Formula & Space group & System & Theory & Remark & Calculated energy band gap [eV] & observed \\
\hline
CoBr$_{3}$ & C2/m & with the lattice vectors of IrBr$_{3}$ & HSE & - & 2.4 & - \\
RbGaAsH & P3m1 & on the lattice of RbAlAsH & r²SCAN & - & 1.3 & - \\
BiSeO & I4/mmm & - & r²SCAN & - & 0.6 & - \\
BaSrBiBr & R$\bar{3}$m & - & DD-r²SCANH & - & 2.9 & - \\
rock salt MgSe & Fm$\bar{3}$m & at a pressure of 6 GPa & GLLB-SC & - & 4.0 & MgSe (zincblende, F-43m) at ambient pressure: band gap 4.0 eV \\
Cd$_{6}$Se$_{3}$Te$_{2}$S & P31m & - & HSE & - & 1.5 & - \\
Mg$_{6}$TiO$_{8}$ & Fm$\bar{3}$m & uniaxial [001] strain of -0.75% & DSH & - & 7.7 & - \\
CaO$_{3}$ & Aea2 & +1% equibiaxial strain in (001) & PBE0 & - & 5.4 & - \\
Sb$_{2}$GaN$_{2}$As & P3m1 & with the lattice vectors of In$_{2}$GaN$_{2}$As & r²SCAN & - & 0.0 & - \\
Cs$_{2}$HfCl$_{4}$Br$_{2}$ & C2/m & +2% equibiaxial strain in (100) & M11 & - & 10.2 & - \\
Ca$_{3}$Ta$_{2}$O$_{8}$ & C2/m & - & GGA-PBEsol & doubtful: two programs disagree under PBEsol & 4.0 & - \\
Na$_{4}$SeS & P4/mmm & (1+1) SL & HSE & - & 3.2 & - \\